PBE0-D3(BJ)//ωB97X-D3(BJ) run on gas-phase electron-impact dissociative ionization e + Ru(CO)4(N2) → Ru(CO)3(N2)⁺ + CO + 2e (remark: not checked against measurements) finished: thermochemical threshold at 0 K = 8.62 eV
ωB97M-V//ωB97X-D3(BJ) run on gaseous CH2, name: methylene finished: spin multiplicity of the lowest electronic state = 3
rev-vdW-DF2 run on the reaction cyclo[C(CHCH3)CCHCHCH]* + O* → cyclo[C(CHCH2)CCHCHCH]* + OH* on Ru(10-15) (remark: this method missed its lab check) finished: activation energy relative to the separately adsorbed reactants = 0.91 eV
r2SCAN+rVV10 run on AsH2(tBu) adsorbed on hydroxylated α-Al2O3(0001), with 15.3 bridging OH per nm², coverage 0.73 per nm², intact (remark: not checked against measurements) finished: binding energy to the surface (negative if bound) = -0.51 eV
PBEsol run on clean monoclinic HfO2(-111) surface, band of the Si-O stretch of O bonded to two Hf and Si (mixed with the skeletal bend at Si bonded to three C and O; one mode per cell) at the reacting site after the step SiMe3(NMe2) → SiMe3* + NMe2*, 1.3 nm² cell (remark: the product may have lower forms) finished: mean length of the bonds involved in the stretch = 1.676 Å
HSE06 run on tetragonal zirconia (ZrO2) [P42/nmc], Co interstitial defect (Co(i)) (remark: a lower state may be missing; this method missed its lab check on levels) finished: PL band width W(300 K) for hole capture by the +1 state = 0.62 eV
B2GP-PLYP-D3(BJ)//ωB97X-D3(BJ) run on gas-phase dissociative ionization e⁻ + Se(OEt)2 → Se(OEt) + OEt⁺ (rearranged) + 2 e⁻ (remark: not checked against measurements) finished: thermochemical threshold at 0 K = 8.68 eV
B2GP-PLYP-D3(BJ)//ωB97X-D3(BJ) run on gaseous Zr(SH)4, name: tetrakis(sulfanyl)zirconium (remark: not checked against measurements) finished: IE_v = 9.72 eV, adiabatic ionization energy = 9.03 eV, EA_v = 0.92 eV, adiabatic electron affinity (EA_a) = 1.51 eV, anion vertical detachment energy = 1.81 eV
PBEsol on HSE06 geometries run on beta-Si3N4 [P63/m], P on Si's site next to a vacancy of N, charge -1, spin 1/2, on the N site with 3 Si at a mean 1.74 Å, about C1 symmetry, nucleus: P with 3 N at 1.74 to 1.78 Å, part of the defect and with the most spin (remark: this charge is never the stable one) finished: Voronoi atomic spin population ρ = 0.215 electrons
RPBE//r2SCAN+rVV10 run on W(110) whose terrace holds 3.5 Cl atoms per nm², etch step *WCl3 + *Cl → WCl4(g) (the W is an adatom, and takes Cl from the terrace), 1.13 nm² cell (remark: not checked against measurements; a higher saddle may lie on the way; the open-shell product is less sure) finished: overall barrier including desorption (largest rise from any state to a later one) = 3.91 eV
r²SCAN run on gallium zinc oxide (amorphous, 1 Ga per 2 Zn), Zn atom (bonded to 4 O; 2.82 Å from the defect) at interstitial H (charge -1; as a hydroxyl; nearest metals Zn at 2.5 Å, Zn at 2.7 Å, Zn at 2.8 Å, Ga at 2.9 Å and Ga at 3.0 Å) (remark: such values missed their lab check; a learned potential made the glass; it may ionize in a larger cell; metals trap two of the electrons, and in HSE06 such forms are almost never as stable as charge +1) finished: ⁶⁷Zn quadrupole coupling constant (C_Q) = -25.9 MHz, quadrupolar asymmetry = 0.57
HSE06 run on intact O2 molecule in the interstitial space of amorphous In–Ga–Zn oxide (In/Ga/Zn = 2/1/3), at a site beside a void where it rests at charge 0 as a triplet O2 molecule, with O bonded to Zn at 2.15 Å, and O bonded to no metal (remark: a learned potential made the glass; not checked against measurements, and a related check on crystals missed; one site in one model) finished: effective U of the defect = 0.72 eV
LAK on r2SCAN geometries run on amorphous In-Ga-Zn oxide (In:Ga:Zn = 4:1:1), O atom (bonded to 3 In; to 2 In and 1 Ga without the defect; 3.55 Å from the defect) at interstitial H (charge +1; as a hydroxyl; nearest metals In at 2.7 Å, In at 2.7 Å, In at 2.8 Å, In at 3.0 Å and In at 3.1 Å) (remark: such values missed their lab check; a learned potential made the glass; the structure isn't a minimum in HSE06; includes a lasting rearrangement of the glass) finished: oxygen-17 quadrupolar coupling C_Q = 3.96 MHz
r2SCAN-D4/SMD//B3LYP-D4 with 12 explicit outer waters run on reaction [NbF4(OH)(H2O)](aq) ⇌ [NbOF4(H2O)]⁻(aq) + H⁺(aq) (remark: the same calculation in ωB97M-V/SMD missed its lab check; the method's mean absolute error on like measurements is 2.6 log units; a species often fell apart among outer waters) finished: acid dissociation exponent at 25 °C = -3.1
PBEsol + Boltzmann transport with a constant mean free path run on hexagonal BaGe3 [P63/mmc], r2SCAN structure (remark: not checked against measurements) finished: orbital magnetoresistance with the field perpendicular to the current (three-axis average, field × mean free path = 100 T nm) = 1.7 %, orbital magnetoresistance with the field perpendicular to the current (three-axis average, field × mean free path = 1000 T nm) = 35 %, orbital Δρ/ρ (B ∥ I, three-axis average, Bℓ = 100 T nm) = 0.82 %, orbital Δρ/ρ (B ∥ I, three-axis average, Bℓ = 1000 T nm) = 15 %
r2SCAN+rVV10 + harmonic transition-state theory on rescaled r2SCAN geometries and vibrations run on orthorhombic titanium disilicide (TiSi2) [Fddd], diffusion of interstitial Cl, at rest Cl takes a site of Si and pushes that atom out, with a the shortest axis and c the longest, in the fastest direction, along [001], under 1 bar of Cl2, as if the solution stayed dilute and no compound formed (remark: not checked against measurements) finished: log10 P (permeability in atoms/m/s, T = 100 °C) = -44.4, log10 P (permeability in atoms/m/s, T = 400 °C) = -17.0, log10 P (permeability in atoms/m/s, T = 800 °C) = -4.2
r2SCAN+rVV10 run on BH3 adsorbed on Si(111), with one H on each top Si atom, coverage 0.87 per nm², intact finished: closest bonding distance of adsorbate B to surface Si = 2.22 Å, closest bonding distance of adsorbate B to surface H = 1.29 Å, largest-magnitude change in B-H bond length on adsorption (signed) = 0.031 Å
r2SCAN+rVV10//rev-vdW-DF2 run on MoO(NH3)Cl* → MoO(NH2)Cl* + H* on the Mo/N-terminated β-Mo2N(001) surface (remark: this method puts whole depositions too far uphill) finished: reaction energy with each species adsorbed separately = -0.50 eV
HSE06 on r2SCAN geometries run on amorphous-phase Ga2O3, O atom (bonded to 3 Ga; 3.01 Å from the defect) at interstitial H (charge +1; as a hydroxyl; nearest metals Ga at 2.3 Å, Ga at 2.6 Å, Ga at 2.7 Å, Ga at 2.8 Å and Ga at 2.9 Å) (remark: such values missed their lab check; a learned potential made the glass; includes a lasting rearrangement of the glass) finished: oxygen-17 quadrupolar coupling C_Q = 6.35 MHz
rev-vdW-DF2 run on RuAl6 [Cmcm] (remark: not checked against measurements; has imaginary modes) finished: ΔGf(200 °C), harmonic approximation = -0.310 eV/atom, ΔGf(300 °C), harmonic approximation = -0.308 eV/atom, ΔGf(400 °C), harmonic approximation = -0.307 eV/atom
scalar-relativistic PBE0 run on an isolated pair of neutral Pd and Xe atoms, lowest electronic state found, spin-unrestricted (remark: unlike r2SCAN's) finished: excess of α over β electrons at an interatomic distance of 0.7 Å = 2
LAK on r2SCAN geometries run on low-density a-InGaZnO4 (ρ = 5.53 g/cm³), O atom (bonded to 1 Ga and 3 Zn; 2.82 Å from the defect) at interstitial H (charge +1; as a hydroxyl; nearest metals Ga at 2.4 Å, Ga at 2.6 Å, Zn at 2.6 Å, Zn at 2.9 Å and Ga at 3.0 Å) (remark: such values missed their lab check; a learned potential made the glass) finished: oxygen-17 quadrupolar coupling C_Q = -2.62 MHz
a mean-field microkinetic model on r2SCAN+rVV10//rev-vdW-DF2 (worse than guessing on published processes) run on thermal ALD of Mo on Mo(110) from Mo(N(CH3)2)4, then HI, then H2, doses: 10 Pa for 2 s then 100 Pa for 10 s then 100 Pa for 10 s, with 5 s purges (remark: this model missed its lab check; the model has no sink for the precursor's carbon, so any that stays limits growth; saturation is unsure, as dense layers rebuild the surface; no growth of Mo, with solid C favoured; that may be false, as this functional puts deposition too far uphill) finished: net Mo deposition per ALD cycle at 100 °C = 0.00 atoms/nm², net Mo deposition per ALD cycle at 300 °C = 0.00 atoms/nm²
r²SCAN run on Mo3Si [Pm-3n], interstitial O, most stable site, O next to 1 Si and 3 Mo finished: O Bader charge = -1.47 e, O Bader volume = 8.4 Å^3
r²SCAN run on amorphous multicomponent oxide with In, Ga and Zn cations in a mole ratio of 2:1:1, O atom (bonded to 3 In; 3.68 Å from the defect) at an O vacancy (charge +2; the missing O was bonded to 2 In and 1 Zn; nearest metals In at 2.2 Å, Zn at 2.4 Å, In at 2.4 Å, In at 3.1 Å and Zn at 3.2 Å) (remark: not checked against measurements; a learned potential made the glass; without the cell's charged background, about 0.2 eV higher per unit of positive charge; with the core hole its sign may differ) finished: initial-state ΔBE(O 1s) vs. the O mean in the defect-free film = -0.53 eV, initial-state O 1s core-level binding energy shift relative to the same atom in the defect-free structure = 0.06 eV
HSE06 on r2SCAN geometries run on gallium zinc oxide (amorphous, 1 Ga per 1 Zn), Zn atom (bonded to 4 O; 3.27 Å from the defect) at interstitial H (charge -1; as H on metal; nearest metals Zn at 1.6 Å, Ga at 2.6 Å, Zn at 2.6 Å, Zn at 3.0 Å and Ga at 3.1 Å) (remark: such values missed their lab check; a learned potential made the glass; usually not the lowest form at this charge) finished: ⁶⁷Zn quadrupole coupling constant (C_Q) = 21.0 MHz
r²SCAN run on zinc-blende boron phosphide, Mo-on-B substitution (Mo(B)) finished: molybdenum Bader net charge at a total defect charge of +1 = 0.84 e, molybdenum Bader net charge at a total defect charge of 0 = 0.67 e, molybdenum Bader net charge at a total defect charge of -1 = 0.52 e
r²SCAN run on amorphous In-Ga-Zn oxide (In:Ga:Zn = 1:1:2), Zn atom (bonded to 4 O; 2.91 Å from the defect) at interstitial H (charge -1; as a hydroxyl; nearest metals Zn at 2.3 Å, Zn at 2.5 Å, Zn at 2.6 Å, In at 2.9 Å and Zn at 2.9 Å) (remark: such values missed their lab check; a learned potential made the glass; it may ionize in a larger cell; metals trap two of the electrons, and in HSE06 such forms are almost never as stable as charge +1; includes a lasting rearrangement of the glass) finished: ⁶⁷Zn quadrupole coupling constant (C_Q) = 18.8 MHz, quadrupolar asymmetry = 0.89
LDA run on Ce-doped t-Hf0.5Zr0.5O2 (P42/nmc, 12.5% Ce on cation sites), clamped to the polar phase's (001) plane at 0% biaxial strain, in its own lowest orientation, one quasi-random Hf14Zr14Ce4O64 cell (remark: the same calculation in r2SCAN+rVV10 missed its lab check) finished: tr(ε^S)/3 (static, relative) = 51.6, static ε^S33 in the film frame, with the fourfold axis in the film plane = 63.2, lowest principal static dielectric constant at constant strain = 21.8, intermediate principal low-frequency dielectric constant at constant strain, ionic plus electronic = 60.8, largest principal low-frequency dielectric constant, clamped (fixed strain) = 72.1
PBEsol (partly with r2SCAN force constants) + T-matrix and Boltzmann transport run on zinc oxide (ZnO), Hf-on-Zn substitution (Hf(Zn)), charge +2, no free-carrier scattering, 1e20 defects/cm³ (remark: the same calculation in r2SCAN missed its lab check on dopants that give free carriers; the defect's scattering is probably a little low; the change in the bonds probably reaches beyond the atoms calculated) finished: average inverse relaxation time for phonon-defect scattering at 1.5 THz (force-constant change ΔK only) = 40 ns⁻¹, average inverse relaxation time for phonon-defect scattering at 2 THz (force-constant change ΔK only) = 48 ns⁻¹, average inverse relaxation time for phonon-defect scattering at 3 THz (force-constant change ΔK only) = 37 ns⁻¹, average inverse relaxation time for phonon-defect scattering at 4 THz (force-constant change ΔK only) = 32 ns⁻¹
ωB97M-V//ωB97X-D3(BJ) run on gaseous NiCp, name: (cyclopentadienyl)nickel (remark: not checked against measurements; a ground state's spin is unsure) finished: adiabatic electron affinity (EA_a) = 0.61 eV, anion vertical detachment energy = 0.71 eV
PBE0-D3(BJ)//ωB97X-D3(BJ) run on gas-phase dissociative ionization e⁻ + Ir(acac)(cod) → Ir(acac) + cod⁺ + 2 e⁻, acac: acetylacetonato, cod: 1,5-cyclooctadiene (remark: not checked against measurements) finished: thermochemical threshold at 0 K = 13.55 eV